First-principles data

Compound & System & Theory & Remark & Result \\
\hline
a shorted capacitor of polar (Pca21) Hf0.5Zr0.5O2 (001) between Mo(110) electrodes & 8 cation planes thick, ordered alloy, bcc Mo strained to fit the film, abrupt single-domain model, polarization counted from cubic fluorite & r2SCAN+rVV10 & not checked against measurements & out-of-plane zero-field polarization of the structure in the film's middle (counted from cubic fluorite) 53.5 μC/cm²; electric displacement field in the film's middle 52.9 μC/cm²; out-of-plane strain in the film's middle (relative to the bulk at the same in-plane lattice) 0.0 %; mean out-of-plane polar cation-anion offset in the bulk 0.29 Å \\
a shorted capacitor of tetragonal (P4mm) PbTiO3 (001) between Pt(001) electrodes & 21 cation planes thick, ending in TiO2, fcc Pt strained to fit the film, abrupt single-domain model & r2SCAN+rVV10 & not checked against measurements & out-of-plane zero-field polarization of the structure in the film's middle 87.9 μC/cm²; electric displacement field in the film's middle 87.2 μC/cm²; out-of-plane strain in the film's middle (relative to the bulk at the same in-plane lattice) -0.5 %; mean out-of-plane polar cation-anion offset in the bulk 0.41 Å \\